Calculated properties

Task: estimate the r²SCAN result for YRhPdAu [Pmmm].
Answer: bulk modulus B 147 GPa

Task: estimate the r²SCAN result for MnRhPtCu [Pmmm].
Answer: Drude plasma frequency 4.34 eV, RMS Fermi velocity 3.91 ×10⁵ m/s, ρλ 11.4 ×10⁻¹⁶ Ω m², lowest free-carrier plasma energy 3.79 eV, largest principal value of ω_p 4.84 eV and product of resistivity and electron mean free path along the most favourable axis 9.13 ×10⁻¹⁶ Ω m²

Task: estimate the r²SCAN result for In2Sn5 [Immm, no. 71].
Answer: unscreened Drude plasma energy 7.83 eV, lowest unscreened intraband plasma energy over electric-field directions 6.60 eV, ħω of the lowest plasmon 12.69 eV, Q_LSP (−ε′/ε″) at 633 nm 1.5, absorptance averaged over the solar spectrum in the opaque limit 14 % and T_lum (film thickness 10 nm) 12 %

Task: estimate the r²SCAN result for Ag2RhIn [P4/mmm, no. 123].
Answer: wavelength of the dip in reflectivity 440 nm and reflectivity at the bottom of the spectral dip 46 %

Q: What does r²SCAN give for Y6P3Se2S [C2/m, no. 12]?
A: The DOS at E_F is 0.33 per eV per atom.

Q: What does r²SCAN+rVV10 give for Ac4ThP5 [I4/m, no. 87]?
A: The volume per atom is 29.6 A^3/atom.

Q: What does r²SCAN+rVV10 give for ordered RuBr0.5Cl2.5 [Pmmn, no. 59]?
A: The Ru 4d projected DOS at the Fermi level (states/eV per Ru atom) is 1.42, the Br 4p projected DOS at the Fermi level (states/eV per Br atom) is 0.38 and the Cl 3p projected DOS at the Fermi level (states/eV per Cl atom) is 0.27.

Q: What does r²SCAN+U+rVV10 give for Rb2AgCuBr5 [Cmc21]?
A: The volume per atom is 30.7 A^3/atom.

Q: What does r²SCAN+rVV10 give for LaUO2I2 [P4mm]?
A: The calculated smallest direct band-gap energy E_g,dir is 0.93 eV and the calculated E_gap with SO coupling is 0.58 eV.

Task: estimate the r²SCAN result for melilite-type Ba2CuGe2O7.
Answer: bulk modulus divided by modulus of rigidity 2.38, longitudinal acoustic velocity 5.06 km/s, shear wave velocity 2.63 km/s, average acoustic velocity 2.94 km/s, Debye temperature 345 K and κ_L,min 0.89 W/m-K

Q: What does r²SCAN+rVV10 give for (NH4)2SrFe(CN)6·2H2O [C2/c, no. 15]?
A: The hull distance is 127 meV atom⁻¹, the cohesive energy (E_coh) is 4.59 eV atom⁻¹ and the volumetric mass density is 1.91 g/cm3.

Task: estimate the r²SCAN result for ScHfCu4 [P4/mmm, no. 123].
Answer: magnetic moment per atom 0.04 Bohr magnetons per atom

Q: What does r²SCAN give for Nb5Rh6Au [Immm, no. 71]?
A: The volume-specific absorption cross-section σ_abs/V of a small sphere in H₂O (400–700 nm) is 9.3 μm²/μm³ and the volume-specific absorption cross-section σ_abs/V of a small sphere in H₂O (700–1350 nm) is 3.2 μm²/μm³.

Q: What does r²SCAN give for CaPdIn [Pnma, no. 62]?
A: The average Bader volume per Ca atom is 14.4 Å3, the average Bader volume per Pd atom is 28.3 Å3 and the average Bader volume per In atom is 25.2 Å3.

Q: What does r²SCAN shifted to the HSE06 gap give for Ba2Bi2O7 [Imma, no. 74]?
A: The refractive index extrapolated to infinite wavelength is 2.19, the high-frequency dielectric constant is 4.81, the 589 nm refractive index is 2.46, the long-wavelength refractive-index anisotropy is 0.031, the birefringence at 589 nm is 0.104 and the photon energy hν at the 1 per micron onset of direct absorption is 2.03 eV.

Task: estimate the r²SCAN result for La2Pd2Al [P4/mbm, no. 127].
Answer: main component V_zz of the EFG tensor at La 5.84 ×10²¹ V/m², La quadrupolar asymmetry parameter η_Q 0.86, magnitude of the La quadrupole coupling constant 29.1 MHz, highest ν_NQR(La) 5.74 MHz, main component V_zz of the EFG tensor at Pd 13.0 ×10²¹ V/m² and Pd quadrupolar asymmetry parameter η_Q 0.78

Task: estimate the r²SCAN+rVV10 result for C11H16NO5P [P21, no. 4].
Answer: NN H–O separation 0.98 Å, NN H–N separation 1.03 Å, NN C–H separation 1.08 Å, NN C–O separation 1.22 Å, first-neighbor distance r(C–C) 1.39 Å and NN P–O separation 1.51 Å

Task: estimate the r²SCAN result for Hf4RuZn3 [P4/mmm].
Answer: imaginary part of the interband dielectric function at 0.5 eV 39, imaginary part of the interband dielectric function at 0.75 eV 29, imaginary part of the interband dielectric function at 1 eV 29, imaginary part of the interband dielectric function at 1.25 eV 29, imaginary part of the interband dielectric function at 1.5 eV 28 and imaginary part of the interband dielectric function at 2 eV 28

Q: What does r²SCAN+rVV10 give for C16H18Cl2N2O10Pd [P-1]?
A: The VB1–VB2 splitting is 0.25 eV.

Task: estimate the r²SCAN+rVV10 result for C4H10N4O2 [C2/c, no. 15].
Answer: electron effective mass along a direction 19° from [001] 8.5 m_e, m_e* (19° from a*) 25 m_e and electron effective mass along b 32 m_e

Q: What does r²SCAN give for TiTaCo [Fmmm, no. 69]?
A: The intensity reflection coefficient at 450 nm is 57 %, the intensity reflection coefficient at 550 nm is 58 %, the intensity reflection coefficient at 633 nm is 60 % and the intensity reflection coefficient at 650 nm is 60 %.

Q: What does r²SCAN+rVV10 give for ordered Rb0.5K0.5LiTe [P4mm, no. 99]?
A: The calculated smallest direct gap including spin–orbit coupling (SOC) is 2.72 eV.

Task: estimate the r²SCAN+rVV10 result for RbNaHgCl4 [P21/m, no. 11].
Answer: 4p orbital population per Rb atom (occupied states) 6.0, centroid of the occupied Rb 4p PDOS (E_VBM = 0) -8.66 eV, 5d orbital population per Hg atom (occupied states) 9.9, centroid of the occupied Hg 5d PDOS (E_VBM = 0) -5.22 eV, 3p orbital population per Cl atom (occupied states) 5.7 and centroid of the occupied Cl 3p PDOS (E_VBM = 0) -1.19 eV

Task: estimate the r²SCAN+rVV10 result for CaPdBi3 [Amm2, no. 38].
Answer: unscreened Drude plasma energy 3.93 eV, lowest unscreened intraband plasma energy over electric-field directions 2.93 eV, ħω of the lowest plasmon 12.16 eV, Q_LSP (−ε′/ε″) at 633 nm 0.49, absorptance averaged over the solar spectrum in the opaque limit 34 % and T_lum (film thickness 10 nm) 26 %